DFT results

When Li2ZrCl6 (R-3) is calculated with r2SCAN+D3(BJ)-ATM, the ΔH_f is -2.16 eV/atom.